Relaxed structures from a DFT study of N on C's site at the Si core of the 90° Shockley partial in SiC (F-43m)

They can include metastable forms and reference structures, such as a clean host or a free molecule. Learned potentials proposed many of the starting structures, and made any amorphous part.

The defect in the dipole's cell (C287NSi288, charge +1), relaxed in r2SCAN:
576
Lattice="15.0888 -15.1411 0.0158 16.9147 15.1411 -0.0209 0 0 12.3218" pbc="T T T"
C 12.054 -10.412 0.009
Si 13.836 -9.778 0.009
C 8.443 -7.878 0.016
C 13.823 -7.882 0.006
Si 15.609 -7.255 0.006
C 15.645 -5.363 0.006
C 20.928 -5.384 0.006
Si 22.701 -4.787 0.023
Si 6.598 -4.697 0.007
Si 17.434 -4.735 0.003
C 22.753 -2.902 0.024
C 27.845 -2.917 0.007
C 6.524 -2.803 0.003
C 12.193 -2.822 0.002
C 17.539 -2.846 0.001
Si 2.871 -2.196 0.008
Si 14.036 -2.199 0.003
C 2.613 -0.309 0.029
C 14.285 -0.314 0.008
Si 0.806 0.322 0.002
Si 6.037 0.364 0.013
C 16.276 2.211 -0.001
C 27.268 2.159 0.005
C 11.069 2.343 -0.004
Si 18.081 2.843 -0.005
Si 29.043 2.831 -0.007
Si 12.826 2.9 0
C 18.153 4.734 0.001
C 23.549 4.684 0.028
C 12.866 4.763 0.006
Si 25.351 5.331 0.004
Si 14.63 5.379 0.003
Si 19.95 5.355 0.004
C 9.34 7.239 -0.002
C 14.636 7.255 0.006
C 19.967 7.254 0.002
Si 11.105 7.852 0.019
Si 16.401 7.888 0
Si 21.755 7.887 0.006
C 11.082 9.714 0.047
C 16.363 9.774 -0.004
C 21.731 9.791 -0.005
Si 12.828 10.355 0.005
Si 18.126 10.409 -0.008
C 18.03 12.298 -0.016
Si 14.47 12.908 -0.018
Si 10.924 0.501 0.137
Si 23.544 2.756 0.065
Si 24.523 -2.324 0.17
C 25.056 -0.5 0.606
Si 8.826 0.521 1.136
C 26.591 -0.493 1.316
C 13.052 -12.934 1.546
Si 14.813 -12.295 1.549
C 14.738 -10.405 1.548
C 20.031 -10.37 1.532
Si 16.505 -9.771 1.547
C 11.13 -7.883 1.546
C 16.492 -7.885 1.545
C 21.777 -7.885 1.539
Si 12.931 -7.254 1.548
Si 18.262 -7.251 1.544
C 12.967 -5.351 1.548
C 18.293 -5.37 1.544
C 7.551 -5.291 1.546
Si 20.068 -4.755 1.546
Si 9.366 -4.659 1.512
Si 14.775 -4.731 1.547
C 20.15 -2.87 1.54
C 14.879 -2.837 1.549
C 9.408 -2.697 1.46
Si 11.349 -2.158 1.529
Si 16.699 -2.205 1.54
C 22.171 -0.382 1.489
C 16.934 -0.318 1.528
Si 18.762 0.311 1.499
Si 30.172 0.313 1.51
C 3.26 2.229 1.532
C 13.645 2.219 1.542
C 18.96 2.2 1.529
C 8.45 2.304 1.477
Si 20.796 2.805 1.533
Si 4.98 2.903 1.516
Si 15.428 2.851 1.541
Si 10.203 2.953 1.524
C 15.495 4.737 1.543
C 20.847 4.711 1.543
C 26.244 4.669 1.538
C 10.219 4.793 1.54
Si 6.696 5.401 1.508
Si 11.99 5.383 1.544
Si 17.276 5.369 1.541
C 17.291 7.26 1.541
C 22.668 7.255 1.548
Si 13.748 7.874 1.547
Si 19.071 7.891 1.54
C 13.714 9.749 1.549
C 19.041 9.788 1.535
Si 15.462 10.396 1.536
Si 20.819 10.43 1.533
C 15.371 12.281 1.523
Si 17.108 12.931 1.522
C 16.887 14.822 1.517
Si 11.131 -9.803 1.551
Si 23.547 -7.294 1.55
Si 7.545 -7.232 1.558
C 23.543 -5.447 1.559
Si 25.292 -4.838 1.625
C 3.825 -2.813 1.554
Si 21.925 -2.273 1.554
Si 26.965 -2.329 1.555
Si 5.602 -2.143 1.557
C 5.325 -0.259 1.603
C 11.74 -0.302 1.601
Si 3.468 0.345 1.56
Si 13.502 0.331 1.565
Si 26.269 2.727 1.551
Si 22.654 5.329 1.567
C 11.988 7.242 1.557
C 25.263 -2.995 1.715
C 24.384 2.108 1.656
Si 23.92 0.232 1.869
N 9.114 -0.249 2.9
Si 8.584 -2.125 3.023
C 29.278 -0.335 3.01
Si 21.341 0.268 3.019
Si 27.401 0.265 2.963
Si 7.575 2.951 3.015
C 7.581 4.797 3.043
C 15.715 -12.926 3.088
Si 17.462 -12.284 3.091
C 12.05 -10.42 3.088
C 17.395 -10.402 3.086
Si 13.834 -9.782 3.087
Si 19.148 -9.76 3.081
C 8.442 -7.881 3.095
C 13.824 -7.886 3.086
C 19.132 -7.889 3.083
Si 15.609 -7.257 3.085
Si 20.896 -7.275 3.081
Si 10.236 -7.232 3.083
C 15.646 -5.366 3.085
C 20.904 -5.418 3.085
C 10.257 -5.296 3.07
Si 22.67 -4.846 3.092
Si 12.085 -4.707 3.088
Si 17.433 -4.736 3.084
Si 6.655 -4.642 3.091
C 22.676 -3.021 3.09
C 27.848 -2.903 3.102
C 12.167 -2.806 3.098
C 17.536 -2.848 3.081
C 6.656 -2.647 3.086
Si 2.865 -2.197 3.087
Si 14.031 -2.194 3.093
Si 19.328 -2.224 3.078
C 2.623 -0.306 3.086
C 14.292 -0.308 3.114
C 19.546 -0.336 3.057
Si 0.819 0.324 3.07
Si 16.107 0.325 3.087
Si 10.89 0.369 3.096
C 11.01 2.236 3.061
C 16.284 2.212 3.079
C 21.658 2.157 3.096
C 27.243 2.165 3.064
C 5.828 2.343 3.067
Si 18.089 2.842 3.074
Si 29.032 2.82 3.06
Si 12.797 2.859 3.077
C 12.844 4.734 3.084
C 18.159 4.736 3.078
C 23.546 4.683 3.128
Si 25.352 5.328 3.086
Si 9.343 5.401 3.075
Si 14.62 5.364 3.083
Si 19.958 5.359 3.082
C 14.629 7.244 3.085
C 9.339 7.25 3.083
C 19.978 7.267 3.079
Si 11.108 7.848 3.103
Si 16.397 7.883 3.081
Si 21.773 7.906 3.084
C 11.091 9.698 3.13
C 16.36 9.77 3.076
C 21.766 9.836 3.074
Si 12.827 10.358 3.094
Si 18.124 10.407 3.073
C 18.026 12.296 3.063
Si 14.465 12.917 3.055
Si 6.009 0.491 3.191
Si 23.533 2.757 3.185
Si 24.357 -2.348 3.267
C 23.844 -0.514 3.732
Si 8.1 0.505 4.236
C 22.304 -0.503 4.405
C 26.733 -0.38 4.547
C 8.447 2.299 4.537
C 13.038 -12.937 4.622
Si 14.807 -12.3 4.627
C 14.734 -10.409 4.628
C 20.031 -10.366 4.629
Si 11.149 -9.78 4.629
Si 16.503 -9.774 4.627
C 11.14 -7.869 4.622
C 16.489 -7.888 4.626
C 21.779 -7.883 4.621
Si 18.259 -7.256 4.623
Si 23.547 -7.283 4.638
Si 7.543 -7.233 4.636
Si 12.936 -7.249 4.625
C 12.972 -5.351 4.623
C 18.288 -5.377 4.625
C 23.545 -5.43 4.645
C 7.55 -5.295 4.631
Si 20.062 -4.768 4.624
Si 9.363 -4.664 4.618
Si 14.778 -4.731 4.625
C 20.136 -2.894 4.621
C 3.811 -2.828 4.621
C 14.886 -2.841 4.626
C 9.4 -2.709 4.609
Si 21.908 -2.33 4.612
Si 26.96 -2.272 4.632
Si 16.701 -2.205 4.622
Si 5.574 -2.14 4.631
C 16.937 -0.319 4.622
Si 3.419 0.338 4.642
Si 13.439 0.346 4.648
Si 18.743 0.315 4.603
Si 30.152 0.31 4.57
C 3.255 2.229 4.62
C 13.634 2.223 4.622
C 18.948 2.205 4.617
Si 15.426 2.849 4.618
Si 20.776 2.819 4.621
Si 26.339 2.807 4.637
Si 4.977 2.909 4.619
Si 10.199 2.905 4.605
C 15.493 4.735 4.622
C 20.84 4.721 4.627
C 26.279 4.713 4.621
C 10.215 4.764 4.609
Si 22.647 5.341 4.649
Si 6.698 5.4 4.594
Si 11.985 5.372 4.628
Si 17.276 5.366 4.619
C 11.987 7.234 4.638
C 17.29 7.256 4.62
C 22.665 7.262 4.63
Si 13.748 7.868 4.627
Si 19.07 7.887 4.62
C 13.716 9.741 4.627
C 19.039 9.782 4.612
Si 15.462 10.397 4.615
Si 20.815 10.423 4.614
C 15.37 12.286 4.601
Si 17.109 12.932 4.601
C 16.889 14.825 4.583
Si 25.301 -4.826 4.684
C 25.278 -2.975 4.74
Si 11.301 -2.158 4.652
C 5.175 -0.276 4.672
C 11.545 -0.27 4.692
C 24.557 2.142 4.741
Si 24.988 0.259 4.954
C 7.841 -0.284 5.939
Si 21.514 0.259 6.049
C 10.27 -5.319 6.148
Si 8.317 -2.139 6.097
C 19.633 -0.339 6.103
C 29.361 -0.339 6.125
Si 27.567 0.264 6.081
C 21.69 2.158 6.138
C 5.876 2.256 6.142
Si 7.59 2.928 6.103
C 7.582 4.782 6.124
Si 9.345 5.388 6.149
C 18.033 12.3 6.144
Si 14.47 12.908 6.143
C 15.71 -12.926 6.169
Si 17.457 -12.284 6.171
C 12.054 -10.412 6.171
C 17.395 -10.398 6.168
Si 13.836 -9.778 6.17
Si 19.147 -9.744 6.162
C 8.443 -7.878 6.176
C 13.823 -7.882 6.168
C 19.138 -7.871 6.164
Si 15.609 -7.255 6.167
Si 20.907 -7.256 6.162
Si 10.24 -7.239 6.163
C 15.645 -5.363 6.167
C 20.928 -5.383 6.167
Si 22.701 -4.787 6.184
Si 6.599 -4.695 6.172
Si 12.091 -4.715 6.162
Si 17.434 -4.735 6.165
C 22.753 -2.902 6.185
C 27.846 -2.917 6.168
C 6.527 -2.801 6.164
C 12.193 -2.821 6.161
C 17.539 -2.846 6.163
Si 2.875 -2.195 6.171
Si 14.035 -2.198 6.164
Si 19.338 -2.222 6.154
C 2.622 -0.307 6.189
C 14.286 -0.314 6.164
Si 0.811 0.323 6.163
Si 16.093 0.324 6.152
Si 6.052 0.366 6.173
C 16.276 2.211 6.16
C 27.268 2.159 6.166
C 11.072 2.345 6.155
Si 18.081 2.843 6.156
Si 23.544 2.756 6.226
Si 29.043 2.831 6.154
Si 12.826 2.902 6.164
C 18.153 4.734 6.162
C 23.549 4.684 6.189
C 12.867 4.764 6.167
Si 25.351 5.331 6.165
Si 14.631 5.38 6.164
Si 19.951 5.355 6.165
C 9.341 7.239 6.158
C 14.637 7.255 6.167
C 19.967 7.254 6.163
Si 11.105 7.852 6.181
Si 16.401 7.889 6.161
Si 21.755 7.888 6.167
C 11.082 9.714 6.208
C 16.364 9.775 6.156
C 21.732 9.792 6.156
Si 12.828 10.356 6.166
Si 18.128 10.41 6.153
Si 24.523 -2.324 6.331
Si 10.911 0.504 6.31
C 25.056 -0.5 6.767
Si 8.814 0.506 7.329
C 26.59 -0.493 7.477
C 9.408 -2.729 7.607
C 8.449 2.316 7.627
C 13.053 -12.934 7.707
Si 14.814 -12.294 7.71
C 14.738 -10.405 7.709
C 20.033 -10.369 7.691
Si 11.13 -9.802 7.712
Si 16.506 -9.771 7.708
C 11.129 -7.881 7.706
C 16.492 -7.885 7.706
C 21.778 -7.886 7.698
Si 12.93 -7.253 7.708
Si 18.262 -7.252 7.705
Si 23.547 -7.294 7.711
Si 7.544 -7.232 7.719
C 18.293 -5.37 7.705
C 23.543 -5.447 7.72
C 7.549 -5.295 7.707
C 12.965 -5.35 7.708
Si 20.068 -4.755 7.707
Si 9.365 -4.661 7.669
Si 14.773 -4.73 7.708
C 20.15 -2.871 7.701
C 3.826 -2.812 7.715
C 14.877 -2.836 7.709
Si 21.925 -2.273 7.715
Si 26.965 -2.329 7.715
Si 11.338 -2.151 7.689
Si 16.697 -2.204 7.701
Si 5.61 -2.146 7.729
C 22.171 -0.382 7.65
C 16.932 -0.318 7.688
Si 3.482 0.345 7.722
Si 13.5 0.33 7.723
Si 18.761 0.311 7.659
Si 30.173 0.313 7.671
C 3.263 2.229 7.693
C 13.647 2.22 7.703
C 18.96 2.199 7.69
Si 26.269 2.728 7.712
Si 20.795 2.804 7.694
Si 4.983 2.904 7.678
Si 10.201 2.949 7.688
Si 15.427 2.851 7.703
C 15.495 4.737 7.704
C 20.846 4.71 7.704
C 26.243 4.669 7.699
C 10.22 4.794 7.7
Si 22.654 5.328 7.728
Si 6.698 5.399 7.668
Si 11.991 5.383 7.707
Si 17.276 5.369 7.702
C 11.989 7.243 7.718
C 17.291 7.26 7.702
C 22.667 7.254 7.709
Si 13.749 7.874 7.708
Si 19.071 7.891 7.701
C 13.714 9.75 7.709
C 19.041 9.788 7.696
Si 15.463 10.396 7.697
Si 20.82 10.43 7.696
C 15.371 12.281 7.684
Si 17.109 12.931 7.683
C 16.889 14.822 7.677
Si 25.292 -4.838 7.786
C 5.349 -0.258 7.77
C 11.756 -0.299 7.752
C 24.384 2.108 7.817
C 25.264 -2.995 7.876
Si 23.92 0.232 8.03
C 9.088 -0.278 9.057
Si 27.401 0.265 9.123
C 15.716 -12.926 9.249
C 12.05 -10.419 9.249
C 17.396 -10.403 9.247
Si 13.834 -9.781 9.248
Si 19.15 -9.761 9.242
C 13.823 -7.885 9.247
C 19.133 -7.89 9.244
Si 15.608 -7.256 9.246
Si 20.897 -7.276 9.241
Si 10.235 -7.23 9.244
C 15.645 -5.365 9.246
C 20.905 -5.42 9.246
C 10.255 -5.299 9.232
Si 12.08 -4.704 9.248
Si 17.433 -4.736 9.245
C 17.534 -2.848 9.242
Si 2.865 -2.198 9.248
Si 19.327 -2.225 9.239
Si 8.595 -2.106 9.182
C 2.627 -0.307 9.244
C 19.544 -0.336 9.218
C 29.279 -0.335 9.17
Si 0.822 0.324 9.229
Si 16.104 0.325 9.248
Si 21.34 0.268 9.18
C 11.014 2.236 9.222
C 16.284 2.212 9.24
C 27.243 2.165 9.225
C 5.825 2.348 9.229
Si 18.088 2.841 9.235
Si 29.032 2.821 9.221
Si 7.577 2.948 9.176
Si 12.791 2.857 9.238
C 12.846 4.735 9.245
C 18.159 4.735 9.239
C 7.582 4.799 9.204
Si 25.351 5.328 9.247
Si 9.344 5.401 9.235
Si 14.62 5.364 9.243
Si 19.957 5.358 9.243
C 14.629 7.244 9.246
C 9.339 7.251 9.244
C 19.977 7.265 9.24
Si 16.396 7.883 9.242
Si 21.771 7.904 9.245
C 16.36 9.77 9.237
C 21.762 9.83 9.235
Si 18.123 10.406 9.234
C 18.026 12.296 9.224
Si 14.465 12.917 9.216
Si 17.463 -12.286 9.252
C 8.442 -7.882 9.256
Si 22.671 -4.847 9.253
Si 6.65 -4.64 9.253
C 22.676 -3.021 9.251
C 27.849 -2.903 9.263
C 12.162 -2.804 9.258
C 6.646 -2.67 9.251
Si 14.025 -2.191 9.253
C 14.293 -0.308 9.274
Si 10.862 0.348 9.253
C 21.658 2.157 9.257
Si 23.533 2.757 9.346
C 23.546 4.683 9.289
Si 11.108 7.848 9.263
C 11.091 9.699 9.29
Si 12.827 10.359 9.255
Si 24.357 -2.348 9.428
Si 6.013 0.5 9.378
C 23.844 -0.514 9.893
Si 8.106 0.512 10.415
C 22.304 -0.503 10.566
C 26.733 -0.38 10.708
Si 30.151 0.31 10.73
C 8.44 2.318 10.714
C 16.889 14.825 10.742
C 13.038 -12.937 10.782
Si 14.807 -12.3 10.787
C 14.734 -10.409 10.789
C 20.031 -10.366 10.791
Si 11.148 -9.779 10.79
Si 16.503 -9.774 10.787
C 11.139 -7.868 10.785
C 16.489 -7.888 10.787
C 21.78 -7.884 10.783
Si 18.259 -7.256 10.784
Si 23.548 -7.284 10.799
Si 7.542 -7.233 10.797
Si 12.935 -7.248 10.786
C 18.288 -5.377 10.785
C 23.545 -5.43 10.806
C 7.548 -5.3 10.793
C 12.97 -5.35 10.784
Si 20.062 -4.768 10.784
Si 25.301 -4.826 10.845
Si 9.361 -4.664 10.783
Si 14.776 -4.73 10.785
C 20.136 -2.895 10.782
C 3.806 -2.832 10.783
C 14.884 -2.84 10.786
C 9.399 -2.732 10.783
Si 21.907 -2.33 10.773
Si 26.96 -2.272 10.793
Si 11.293 -2.156 10.812
Si 16.7 -2.205 10.783
Si 5.57 -2.148 10.785
C 5.162 -0.285 10.84
C 16.935 -0.319 10.784
Si 3.415 0.335 10.805
Si 13.438 0.342 10.809
Si 18.742 0.315 10.765
C 3.254 2.228 10.782
C 13.634 2.221 10.783
C 18.948 2.204 10.778
Si 15.424 2.848 10.779
Si 20.776 2.819 10.782
Si 26.339 2.807 10.798
Si 4.976 2.91 10.779
Si 10.195 2.904 10.758
C 15.492 4.735 10.783
C 20.839 4.72 10.788
C 26.279 4.713 10.782
C 10.216 4.766 10.771
Si 22.647 5.34 10.809
Si 6.699 5.398 10.755
Si 11.985 5.372 10.787
Si 17.275 5.365 10.78
C 11.987 7.235 10.8
C 17.289 7.255 10.781
C 22.664 7.26 10.791
Si 13.748 7.868 10.788
Si 19.069 7.886 10.78
C 13.716 9.741 10.789
C 19.036 9.78 10.774
Si 15.462 10.397 10.776
Si 20.813 10.42 10.773
C 15.37 12.286 10.762
Si 17.109 12.932 10.761
C 25.278 -2.975 10.901
C 11.569 -0.27 10.859
C 24.557 2.142 10.902
Si 24.988 0.259 11.115
C 7.819 -0.285 12.145
Si 8.313 -2.139 12.25
Si 21.514 0.259 12.209
Si 27.567 0.264 12.242
C 15.708 -12.926 12.33
Si 17.456 -12.284 12.332
C 17.395 -10.398 12.329
Si 19.147 -9.744 12.324
C 19.138 -7.871 12.325
Si 20.907 -7.256 12.323
Si 10.239 -7.238 12.327
C 10.269 -5.317 12.315
Si 12.092 -4.716 12.324
Si 19.338 -2.222 12.314
C 19.633 -0.339 12.264
C 29.361 -0.339 12.286
Si 16.092 0.324 12.315
C 21.69 2.158 12.299
C 5.873 2.254 12.306
Si 7.583 2.931 12.262
C 7.581 4.783 12.293
Si 9.345 5.388 12.308
